Compound; Symmetry; Case; Theory; Remark; Lowest principal value of the elastic dipole (positive if it expands the crystal) [eV]; Middle principal value of the elastic dipole (positive if it expands the crystal) [eV]; Highest principal value of the elastic dipole (positive if it expands the crystal) [eV]
hcp elemental ruthenium; P6_3/mmc, #194; O in an interstitial position (O_i), at the lowest point of the migration energy curve; DFT (r2SCAN); the same calculation in PBEsol missed its lab check; 19.3; 19.3; 33.0